DFT results

Li2NiFe2O5 (space group C2/m); r2SCAN+U; atomic volume: 9.1 Å³/atom
Mn23B6 (space group Fm-3m); PBEsol+DMFT at 600 K with a fixed double counting, paramagnetic; paramagnetic DMFT band gap: 0.0 eV; largest unscreened (instantaneous) local moment along one axis within DMFT: 3.53 Bohr magnetons; largest long-lived local moment along one axis in paramagnetic DMFT: 3.29 Bohr magnetons